First-principles data

Calculations on C<sub>4</sub>H<sub>4</sub>N<sub>8</sub>O<sub>2</sub> (P2<sub>1</sub>/c, no. 14) with rVV10 (remark: without LO-TO splitting) yield a highest zone-center phonon of 3268 cm⁻¹. With PBEsol, we obtain for TaPd (Pm-3m, no. 221) (remark: without LO-TO splitting) a highest zone-center phonon of 94 cm⁻¹. Calculations on CdHg<sub>3</sub>Zn<sub>3</sub>Se<sub>7</sub> (R3m, no. 160) with PET-MAD-S 1.6 (machine-learned potential) (remark: without LO-TO splitting) yield a highest zone-center phonon of 226 cm⁻¹. Calculations on Ti2MoN3 (Immm) with PET-OMat-S (machine-learned potential) (remark: without LO-TO splitting) yield a highest zone-center phonon of 536 cm⁻¹. With rev-vdW-DF2, we obtain for Mn<sub>2</sub>GeBr<sub>6</sub> (P-31m, no. 162) (remark: without LO-TO splitting) a highest zone-center phonon of 199 cm⁻¹. With rVV10, we obtain for C<sub>20</sub>H<sub>14</sub>N<sub>2</sub>S<sub>6</sub> (P2<sub>1</sub>/c, no. 14) (remark: without LO-TO splitting) a highest zone-center phonon of 3108 cm⁻¹. With SevenNet-l3i5 (machine-learned potential), we obtain for Cd<sub>7</sub>BeS<sub>7</sub>Se (R3m, no. 160) (remark: without LO-TO splitting) a highest zone-center phonon of 550 cm⁻¹. With MACE-MPA-0 (machine-learned potential), we obtain for LaPtGaO<sub>6</sub> (P312, no. 149) (remark: without LO-TO splitting) a highest zone-center phonon of 614 cm⁻¹. With PBEsol, we obtain for Pb7SnS8 (Fm-3m) (remark: without LO-TO splitting) a highest zone-center phonon of 236 cm⁻¹. With PET-OMat-S (machine-learned potential), we obtain for PdAgSn<sub>6</sub> (P-1, no. 2) (remark: without LO-TO splitting) a highest zone-center phonon of 166 cm⁻¹. Calculations on Co<sub>3</sub>Zn<sub>4</sub> (R-3m, no. 166) with SevenNet-l3i5 (machine-learned potential) (remark: without LO-TO splitting) yield a highest zone-center phonon of 261 cm⁻¹. With PET-OMat-S (machine-learned potential), we obtain for TiTaCo<sub>6</sub> (Fm-3m, no. 225) (remark: without LO-TO splitting) a highest zone-center phonon of 273 cm⁻¹. Calculations on Ti<sub>4</sub>Mn (I4/m, no. 87) with PBEsol (remark: without LO-TO splitting) yield a highest zone-center phonon of 282 cm⁻¹. Calculations on NbRuFeIn (F-43m, no. 216) with PET-OMat-S (machine-learned potential) (remark: without LO-TO splitting) yield a highest zone-center phonon of 213 cm⁻¹. Calculations on Na<sub>2</sub>TlCl<sub>5</sub> (I4mm, no. 107) with LDA (remark: without LO-TO splitting) yield a highest zone-center phonon of 287 cm⁻¹. With MACE-MPA-0 (machine-learned potential), we obtain for Au<sub>5</sub>GaP (P4/mmm, no. 123) (remark: without LO-TO splitting) a highest zone-center phonon of 156 cm⁻¹. With r2SCAN, we obtain for tetragonal BaCu<sub>2</sub>S<sub>2</sub> (remark: doubtful: the differences between the cells may be largely numerical noise or rounding; without LO-TO splitting) a highest zone-center phonon of 297 cm⁻¹. With PET-OMAD-S (machine-learned potential), we obtain for Y3Pd2Hg4 (C2/m) (remark: without LO-TO splitting) a highest zone-center phonon of 167 cm⁻¹. Calculations on MgZnS<sub>2</sub> (P-4m2, no. 115) (+1.5% biaxial strain in the (001) plane) with SevenNet-l3i5 (machine-learned potential) (remark: without LO-TO splitting) yield a highest zone-center phonon of 337 cm⁻¹. With PET-OMat-S (machine-learned potential), we obtain for TiTaCo<sub>4</sub>Ir<sub>2</sub> (Pmm2, no. 25) (remark: without LO-TO splitting) a highest zone-center phonon of 266 cm⁻¹. With PET-MAD-S 1.6 (machine-learned potential), we obtain for KZn2F5 (Immm) (remark: without LO-TO splitting) a highest zone-center phonon of 472 cm⁻¹. With PBEsol, we obtain for Sc<sub>2</sub>Cu<sub>2</sub>Al (Immm, no. 71) (remark: without LO-TO splitting) a highest zone-center phonon of 334 cm⁻¹. Calculations on Cu<sub>2</sub>HgIn<sub>2</sub>S<sub>5</sub> (Cm, no. 8) with MACE-MPA-0 (machine-learned potential) (remark: without LO-TO splitting) yield a highest zone-center phonon of 315 cm⁻¹. With PET-OMat-S (machine-learned potential), we obtain for Ni<sub>4</sub>InSn<sub>2</sub>Sb (Pmm2, no. 25) (remark: without LO-TO splitting) a highest zone-center phonon of 218 cm⁻¹.